Simulation summary

DFT-PBEsol run on Ba2SrZr3O9 (P-3m1, no. 164) (remark: doubtful: it includes the strain energy of another functional's geometry) finished: formation energy = -3.36 eV per atom
DFT-PBE run on InGa5P6 (Cm, no. 8) finished: formation energy = -0.38 eV per atom